Computed values

DFT-r2SCAN run on CsTi24Ta6Ga9C18O6 (P-62m) finished: crystallographic density D_x = 6.38 g/cm3, energy relative to the most stable decomposition products = 75 meV/atom, cohesive energy per atom = 6.49 eV per atom, density of states at the Fermi energy = 0.37 per eV per atom